bare Mo(110) versus dried amorphous SiO2, with strained, exposed Si and 1.4 free OH per nm², initial uptake of MoCl5 after the inhibitor aniline (100 Pa; a layer with a one-molecule gap in each cell wherever it stays), p_precursor = 10 Pa | transition-state theory on rev-vdW-DF2//r2SCAN+rVV10 (no better than guessing on published processes) (remark: this method missed its lab check on sticking probabilities; first steps on ideal surfaces, not a film's selectivity; one patch of a glass that a learned potential made; the limits are for a further step that takes 1 s or no time; the slab has a lower form; this approach missed its lab check on selectivity; uptake on Mo(110) may be too high; uptake on dried SiO2 is rough) | lower limit of log10 of the uptake rate on Mo(110) over that on dried SiO2 (550 °C): 0.0 | upper limit of log10 of the uptake rate on Mo(110) over that on dried SiO2 (550 °C): 1.6